Calculated properties

Sn on Ga's site near the interface of amorphous Al2O3 on β-Ga2O3(-201), 0.5 Å into the β-Ga2O3 from interface 1 by HSE06 (remark: one site in one model; one charge is only metastable; this method missed its lab check) -> charge transition level (CTL) +1/0 with the β-Ga$_{2}$O$_{3}$ VBM set to zero 4.58 eV, charge transition level (CTL) +1/-1 with the β-Ga$_{2}$O$_{3}$ VBM set to zero 4.48 eV, charge transition level (CTL) 0/-1 with the β-Ga$_{2}$O$_{3}$ VBM set to zero 4.38 eV
interstitial H near the amorphous SiO$_{2}$/β-Ga$_{2}$O$_{3}$(010) interface, z = 1.6 Å into a-SiO$_{2}$ (z = 0 at interface 2), nearest bonded atoms 1 O at q = +1 and 1 Ga at q = -1 by TASK (remark: one site in one model; a metastable level in HSE06; the H stays a proton, with its electrons on the stack's own atoms; the same calculation in HSE06 missed its lab check) -> charge transition level (CTL) +1/0 with the β-Ga$_{2}$O$_{3}$ VBM set to zero 3.60 eV